Formula  Space group  System  Method  Remark  Result
YZr2Ga  Cmcm, no. 63  -  HSE06 hybrid DFT  doubtful: it includes the strain energy of another functional's geometry  formation energy per atom -0.36 eV per atom
Y2IrGe  -  slab model of the (010) surface, roughly 8 angstroms thick, using the ordered phase's crystallographic axes, outermost iridium atoms replaced by rhodium  r2SCAN meta-GGA  -  workfunction 3.51 eV
LaYAl2O6  Imm2  -  vdW-DF-cx  -  me* 0.75 mₑ
Pb2AsI  R3m, no. 160  tin substituting for arsenic, 1/7 substitution  HSE06 hybrid DFT  -  substitution energy 0.98 eV
Ti2Pt9Pd  P4/mmm, no. 123  silver substituting for platinum (site 2 of 4), 1/18 substitution  SCAN+rVV10  doubtful: it includes the strain energy of another functional's geometry  substitution energy 1.16 eV
CaNi4Sn2  I4/mcm, no. 140  (1 0 1) facet, 8.1 Å thin film  HSEsol  -  workfunction 4.00 eV
BaCuSbTe3  P2_1/m, no. 11  -  HSE06 hybrid DFT  -  calculated minimum direct energy gap 1.172 eV; hole effective mass (harmonic mean over directions) 0.901 mₑ
Na2SVO4F3  P-1, no. 2  neutral vanadium antisite on the sulfur site, 44-atom supercell  HSE06 hybrid DFT  doubtful  calculated largest gap near EF 1.223 eV
SrCaZnP2  Cmc2_1, no. 36  (1 0 0) facet, 8.2 Å thin film  r2SCAN meta-GGA  -  surface energy σ 1.07 J m-2
Ta2VIr3Rh3Co3  P-1  -  DFT (PBEsol)  -  longitudinal sound velocity vl (polycrystalline) 5.919 km/s; polycrystalline shear wave velocity 3.394 km/s; elastic Debye temperature θD 474.5 K
RbSnCl3  Amm2  (010) surface, 15.2 Å film  HSE06 hybrid DFT  doubtful: the cells may differ in a second way, such as a distortion that only some of them made, so their differences needn't come from the stated change  CBM depth below vacuum 2.67 eV
InBiS  C2/m, no. 12  nanosheet, 3L  r2SCAN+D3(BJ)+SOC  -  hole effective mass (harmonic mean over directions) 0.187 mₑ